DFT results

[ωB97M-V/SMD//B3LYP-D4 with no outer waters] [Pt(C2O4)2]2− in water, square planar, singlet, ligand bound by 4 carboxyl O; ligand, in any protonation state: oxalate: Wiberg bond index (WBI) for Pt–O(carboxyl) = 0.38
[transition-state theory on rev-vdW-DF2//r2SCAN+rVV10] OH/H-terminated Si0.5Ge0.5(100), OH on the dimer Si and H on the dimer Ge, alternating sides along the row, reaction O-H* + ZnEt2 → O-ZnEt* + C2H6 (first ligand exchange), lateral cell area of 1.22 nm² (remark: r2SCAN+rVV10 missed its lab check on barriers; one random arrangement of the alloy): log10 of the rate constant in s⁻¹ from the adsorbed state at 300 °C = 6.8, log10 of the rate constant in s⁻¹ from the adsorbed state at 400 °C = 7.7
[r2SCAN on r2SCAN+rVV10 geometries] bare monoclinic-phase HfO2 (-111) substrate, reacted dicobalt hexacarbonyl tert-butylacetylene (rearranged), areal coverage of 0.76 per square nanometer (remark: other products may be lower): adsorbate-induced VL shift vs. the surface before adsorption = -0.90 eV
[r2SCAN+rVV10] SiO2(101) (α-cristobalite, 4.9 single silanols/nm²), band of the C-O stretch of CO bonded to Ru (the lower in wavenumber of 2 such; one mode per cell) at the reacting site after the step Ru(chd)(CO)3 → Ru(chd)(CO)2* + CO (chd = 1,3-cyclohexadiene), A_cell = 1.6 nm² (remark: the product may have lower forms): mean internuclear distance r of the bonds taking part in the stretch = 1.164 Å, Cartesian interatomic force constant along the bond = 89.9 eV/Å²
[RPBE//rev-vdW-DF2] CH3F/ZrSi2(021) (c < a < b setting, Si-terminated) (remark: the same calculation in rev-vdW-DF2 missed its lab check): E_ads (negative if bound) = 0.13 eV, formation energy w.r.t. CH4(g) + HF(g) + H2(g) = 1.33 eV
[HSE06 at r2SCAN's lattice] zinc-blende GaAs (space group F-43m), N on As's site next to Se on As's site, charge +1, Cs symmetry: average N–Ga bond length (4 bonds of the defect N, 64-site supercell, single k-point) = 2.073 Å
[transition-state theory on r2SCAN+rVV10 with RPBE's prefactor] single Ta adatom at a type-A step edge (square microfacet) of Ni(111) (remark: this method missed its lab check on barriers; the adatom is metastable, as it's lower once it enters or rearranges the surface; only a scale, as the barrier is under 3 kT): rate constant k(25 °C) per path for terrace hops = 5.5e+11 s⁻¹, rate constant k(100 °C) per path for terrace hops = 7.5e+11 s⁻¹, rate constant k(250 °C) per path for terrace hops = 1e+12 s⁻¹, rate constant k(400 °C) per path for terrace hops = 1.3e+12 s⁻¹
[ωB97M-V/SMD//B3LYP-D4] F⁻-induced cleavage of the Si-C bond of SiF3-CF3 in water (cluster model of an as-deposited or plasma-treated low-k film), extra explicit waters: 3, etchant: 1 M, mechanism: associative (remark: this method missed its lab check): electronic energy of the first intermediate (adduct) relative to the separated reactants = -153.7 kJ mol⁻¹, E_elec of the Si–O bond-forming transition state TS2 relative to the sum of the isolated reactant energies = -145.3 kJ mol⁻¹, electronic energy of the second intermediate (adduct) relative to the isolated reactants = -182.8 kJ mol⁻¹, electronic energy at the third saddle point (breaking Si···C bond, transfer of H) with the separated reactants taken as zero = -53.5 kJ mol⁻¹, electronic energy ΔE of the product complex referenced to the free reactants = -257.7 kJ mol⁻¹
[r2SCAN+rVV10//rev-vdW-DF2] Al(CH3)2 adsorbed on Al-terminated γ-TiAl(110) precovered with 3.7 CH3CH(CH3)O per nm², lateral cell area: 1.37 nm² (remark: the same calculation in rev-vdW-DF2 missed its lab check on clean surfaces; the layer rearranges into a higher form than its reference, and a lower one may exist; the search may have missed a lower arrangement of the layer; the slab's lower magnetic state isn't used): E_form (ref. Al(s), CH4(g), H2(g)) = 0.11 eV
[r2SCAN+rVV10 on rescaled rev-vdW-DF2 geometries] substitutional Ir at a lattice site 0.8 Å below the stepped Ru(10-15) surface (remark: the same calculation in rev-vdW-DF2 missed its lab check on pure metals): Ir-for-Ru substitution energy vs. solid iridium and ruthenium = -0.33 eV, segregation energy E_seg with respect to the same type of site at a depth of 3.9 Å (negative if this site is favoured) = -0.10 eV
[HSE06] ZnInGaO4 (space group R3m), K on In's site: K off-site displacement, q = 0 = 0.22 Å
[rev-vdW-DF2] hydroxylated hexagonal La2O3(0001) surface with 10.0 OH/nm², band of the O-H stretch of weakly hydrogen-bonded OH bonded to three La (the lower in wavenumber of 2 such; one mode per cell) at the reacting site after the step O-H* + HfCl4 → O-HfCl3* + HCl, A_cell = 1.2 nm² (remark: one of several forms of this termination; the product may have lower forms): mean internuclear distance r of the bonds taking part in the stretch = 0.980 Å